{"formula": "amorphous Si3N4 surface with 4.3 NH2 nm⁻² and 4.3 NH nm⁻²", "case": "tetrakis(dimethylamido)hafnium adsorbed on a full inhibitor layer of HCOOH (bound by HCOOH + NH2* → CHO2* + NH3; 4.3 per nm²), less one molecule per cell,, simulation cell cross-section 1.16 nm²", "xc": "transition-state theory on HSE06-D3(BJ)//r2SCAN+rVV10", "remark": "not checked against measurements; one patch of a glass that a learned potential made; the slab has a lower form; with estimated vibrations", "Arrhenius activation energy of molecular desorption (250 °C) [eV]": 1.08, "log10 of the rate constant of molecular desorption in s⁻¹ (150 °C)": 9.9, "log10 of the rate constant of molecular desorption in s⁻¹ (250 °C)": 12.4}